First-principles data

At the r2SCAN level, Zr3Mo8SiO32(101) [C2] shows an E_surf of 0.57 J/m2.
According to r²SCAN+rVV10, La3ScO(221) [Pm-3m] has an E_surf of 1.22 J/m2.
At the r²SCAN+rVV10 level, CuAuInGaSe4(102) [I-4] shows an E_surf of 0.47 J/m2.
At the r2SCAN level, La8Sc7IrO24(1-10) [P-1] shows an E_surf of 1.33 J/m2.
At the r2SCAN level, alpha-Mg2C3(001) shows an E_surf of 1.15 J/m2.
At the LDA level, AuCu3-type YIn3(211) [Pm-3m] shows an E_surf of 1.01 J/m2.
According to r2SCAN, the (110) surface of In2V2O7 [Fd-3m] has an E_surf of 1.00 J/m2.
At the r2SCAN level, HfZr4N(10-12) [P6_3/mmc] shows an E_surf of 1.89 J/m2.